DFT results

C7H6FNO4 (C2/c) was studied in r²SCAN+rVV10, where its vibrational free energy (50 K) equals 190 meV/atom, its vibrational free energy (100 K) equals 189 meV/atom, its vibrational free energy (200 K) equals 183 meV/atom, its vibrational free energy (298 K) equals 173 meV/atom, its vibrational free energy (600 K) equals 124 meV/atom and its vibrational free energy (1000 K) equals 20 meV/atom.
Within DFT-r2SCAN, full-Heusler Ru2TiSi is found to have a vibrational free energy (50 K) of 46 meV/atom, a vibrational free energy (100 K) of 45 meV/atom, a vibrational free energy (200 K) of 34 meV/atom, a vibrational free energy (298 K) of 15 meV/atom, a vibrational free energy (600 K) of -87 meV/atom and a vibrational free energy (1000 K) of -279 meV/atom.
Within DFT-r2SCAN, TiRu3O8 (Immm) is found to have a vibrational free energy (50 K) of 73 meV/atom, a vibrational free energy (100 K) of 72 meV/atom, a vibrational free energy (200 K) of 66 meV/atom, a vibrational free energy (298 K) of 52 meV/atom, a vibrational free energy (600 K) of -23 meV/atom and a vibrational free energy (1000 K) of -177 meV/atom.
Within DFT-r2SCAN, CsIO3 (Pmn21) is found to have a vibrational free energy (50 K) of 50 meV/atom, a vibrational free energy (100 K) of 45 meV/atom, a vibrational free energy (200 K) of 24 meV/atom, a vibrational free energy (298 K) of -6 meV/atom, a vibrational free energy (600 K) of -135 meV/atom and a vibrational free energy (1000 K) of -362 meV/atom.
Within r²SCAN+U+rVV10, TiOBr (Pmmn) is found to have a vibrational free energy (50 K) of 49 meV/atom, a vibrational free energy (100 K) of 46 meV/atom, a vibrational free energy (200 K) of 32 meV/atom, a vibrational free energy (298 K) of 9 meV/atom, a vibrational free energy (600 K) of -101 meV/atom and a vibrational free energy (1000 K) of -305 meV/atom.
Within DFT-r2SCAN, K2Cr2O7 (C2/c) is found to have a vibrational free energy (50 K) of 69 meV/atom, a vibrational free energy (100 K) of 65 meV/atom, a vibrational free energy (200 K) of 51 meV/atom, a vibrational free energy (298 K) of 28 meV/atom, a vibrational free energy (600 K) of -77 meV/atom and a vibrational free energy (1000 K) of -269 meV/atom.
Y2ZnRhO6 (P21/c) was studied in DFT-r2SCAN, where its vibrational free energy (50 K) equals 60 meV/atom, its vibrational free energy (100 K) equals 59 meV/atom, its vibrational free energy (200 K) equals 50 meV/atom, its vibrational free energy (298 K) equals 33 meV/atom, its vibrational free energy (600 K) equals -57 meV/atom and its vibrational free energy (1000 K) equals -233 meV/atom.
Within DFT-r2SCAN, HfGa2 (I41/amd) is found to have a vibrational free energy (50 K) of 26 meV/atom, a vibrational free energy (100 K) of 22 meV/atom, a vibrational free energy (200 K) of 1 meV/atom, a vibrational free energy (298 K) of -31 meV/atom, a vibrational free energy (600 K) of -174 meV/atom and a vibrational free energy (1000 K) of -423 meV/atom.
Within DFT-r2SCAN, LaIr2As2 (P4/nmm) is found to have a vibrational free energy (50 K) of 26 meV/atom, a vibrational free energy (100 K) of 21 meV/atom, a vibrational free energy (200 K) of -1 meV/atom, a vibrational free energy (298 K) of -34 meV/atom, a vibrational free energy (600 K) of -179 meV/atom and a vibrational free energy (1000 K) of -432 meV/atom.
Within r²SCAN+U+rVV10, NiCo5O12 (P-1) is found to have a vibrational free energy (50 K) of 85 meV/atom, a vibrational free energy (100 K) of 85 meV/atom, a vibrational free energy (200 K) of 80 meV/atom, a vibrational free energy (298 K) of 70 meV/atom, a vibrational free energy (600 K) of 7 meV/atom and a vibrational free energy (1000 K) of -130 meV/atom.
PtAlCrO6 (P42nm) was studied in DFT-r2SCAN, where its vibrational free energy (50 K) equals 82 meV/atom, its vibrational free energy (100 K) equals 82 meV/atom, its vibrational free energy (200 K) equals 77 meV/atom, its vibrational free energy (298 K) equals 66 meV/atom, its vibrational free energy (600 K) equals 0.0 meV/atom and its vibrational free energy (1000 K) equals -141 meV/atom.
Within DFT-r2SCAN, AgBiZrS4 (Imma) is found to have a vibrational free energy (50 K) of 31 meV/atom, a vibrational free energy (100 K) of 26 meV/atom, a vibrational free energy (200 K) of 5 meV/atom, a vibrational free energy (298 K) of -27 meV/atom, a vibrational free energy (600 K) of -167 meV/atom and a vibrational free energy (1000 K) of -412 meV/atom.